Calculated properties

Formula	Space group	Theory	net magnetic moment μ [μB per atom]
Mg3HfO2(BO3)2	P2_1/c	r2SCAN+rVV10	0.00
AcVO4	P2_1/c	r2SCAN+rVV10	0.00
β-plumbic oxide	-	HSE	0.00
Rb3Li2CuSb2	R-3m	r2SCAN+rVV10	0.00